Computed values

formula; space group; functional; theoretical band-gap energy [eV]
ZrAg2In4; P4/mmm; HISS; 0.00
CaPb2Br6; C2/m; hybrid DFT (HSE06); 4.15